{"formula": "MgSc₃Ag₂", "sg": "P4/mmm, tetragonal", "xc": "HSE06", "remark": "without LO-TO splitting", "highest zone-center phonon frequency [cm⁻¹]": 259}
{"formula": "TaRuCo", "sg": "P6₃/mmc, hexagonal", "case": "at a pressure of 3 GPa", "xc": "SG4", "remark": "without LO-TO splitting", "highest zone-center phonon frequency [cm⁻¹]": 278}